DFT (PBEsol) run on Si(100)-2×1 saturated with one OH and one H per dimer (OH groups aligned on one side of the row), band of the bend of OH bonded to Si (one mode per cell) at the reacting site after the step O-H* + MoO2Cl2 → O-MoO2Cl* + HCl, simulation cell of 1.2 nm² (remark: not checked against measurements; the product may have lower forms; rough, from few k-points) finished: in-plane IR intensity per cell (x + y) = 850 km/mol
r²SCAN+rVV10 run on β-Si3N4(0001) functionalized with NH2 at 6.0/nm² and NH at 6.0/nm², band of the antisymmetric Si-N stretch of NH bonded to two Si (mixed with the bend of NH bonded to two Si; one mode per cell) at the reacting site before the step N-H* + MoF6 → N-MoF5* + HF, simulation cell of 1.5 nm² (remark: not checked against measurements; less sure, as it couples to atoms that were held) finished: out-of-plane IR intensity per cell = 3.5 km/mol
rev-vdW-DF2 run on OH-terminated α-cristobalite SiO2(101) with 4.9 single Si-OH groups per nm², band of the symmetric N-C stretch of CH3 bonded to N (mixed with the rock of CH3 bonded to N; one mode per cell) at the reacting site after the step O-H* + Mo(NtBu)2(NMe2)2 → O-Mo(NtBu)2(NMe2)* + HNMe2, simulation cell of 1.6 nm² (remark: not checked against measurements; the product may have lower forms) finished: out-of-plane IR intensity per cell = 23 km/mol
DFT (PBEsol) run on hydroxylated m-HfO2(-111) surface (OH coverage: 2.3 nm⁻² terminal, 2.3 nm⁻² bridging), band of the skeletal bend at Si bonded to two C, N and O (the lower in wavenumber of 2 such; 2 modes per cell) at the reacting site after the step O-H* + SiMe2(NMe2)2 → O-SiMe2(NMe2)* + HNMe2, simulation cell of 1.3 nm² (remark: not checked against measurements; the product may have lower forms; less sure, as it couples to atoms that were held; rough, from few k-points) finished: in-plane IR intensity per cell (x + y) = 26 km/mol
r²SCAN+rVV10 run on Ge(110) covered with hydrogen except at the reacting site, band of the Ge-H stretch of GeH bonded to three Ge (one mode per cell) at the reacting site before the step PH3(g) → PH2* + H* (at two bonded surface atoms (bare Ge and bare Ge)), simulation cell of 1.4 nm² (remark: not checked against measurements; this method's intensities are noisy on Si and Ge, and weak ones by twofold or more) finished: out-of-plane IR intensity per cell = 12 km/mol